First-principles data

a suspended 5-cation-layer-thick membrane cut parallel to the (011) plane of polar orthorhombic HfO$_2$ (Pmn2_1) (indexed on a 3.4 × 5.1 × 3.8 Å cell, at -1.5% biaxial strain, bare, faces named by its polarization as cut) was studied in r²SCAN+rVV10 (remark: not checked against measurements; the film left that phase as it relaxed, and what it became depends on the search), where its CN_eff (cation layer 1 from the polarization's positive face) equals 5.9, its CN_eff (cation layer 2 from the polarization's positive face) equals 6.7, its CN_eff (cation layer 3 from the polarization's positive face) equals 6.7, its CN_eff (cation layer 4 from the polarization's positive face) equals 6.7 and its CN_eff (cation layer 5 from the polarization's positive face) equals 5.9.
a free-standing Hf$_{0.5}$Zr$_{0.5}$O$_2$ slab (parent phase: monoclinic P21/c, orientation: (111), cation layers: 5) (alternating Hf/Zr layers, coverage of 3 NH$_3$ per 49 Å² surface cell on each side) was studied in r²SCAN+rVV10 (remark: not checked against measurements), where its effective coordination number in cation layer 1 from the surface, averaged over both faces equals 6.3, its effective coordination number in cation layer 2 from the surface, averaged over both faces equals 6.7 and its effective coordination number in cation layer 3 from the surface, averaged over both faces equals 6.7.
Within r²SCAN+rVV10, a Pbcn ZrO$_2$ (100) slab in vacuum (6 cation layers) (HF adsorbed on both surfaces at 1 per 29 Å² each, indexed to lattice parameters 5.0, 5.6 and 5.2 Å) (remark: not checked against measurements; the Pbcn crystal isn't quite a minimum) is found to have an effective coordination number in cation layer 1 from the surface, averaged over both faces of 5.4, an effective coordination number in cation layer 2 from the surface, averaged over both faces of 6.0 and an effective coordination number in cation layer 3 from the surface, averaged over both faces of 5.9.